{"formula": "clean W(110) vs. a-Si3N4 bearing 4.3 NH2/nm² and 4.3 NH/nm²", "case": "initial uptake of HfCl4 after the inhibitor thiophene (100 Pa; a layer with a one-molecule gap in each cell wherever it stays), precursor at 10 Pa", "xc": "transition-state theory on rev-vdW-DF2//r²SCAN+rVV10 (no better than guessing on published processes)", "remark": "this method missed its lab check on sticking probabilities; first steps on ideal surfaces, not a film's selectivity; one patch of a glass that a learned potential made; the limits are for a further step that takes 1 s or no time; the slab has a lower form; this approach missed its lab check on selectivity; uptake on Si3N4 may be too high; uptake on W(110) may be too high", "minimum log10 ratio of the uptake rate on W(110) to that on Si3N4 at 350 °C": -3.5, "orders of magnitude by which uptake on W(110) is faster than on Si3N4 at 350 °C, upper limit": 0.0}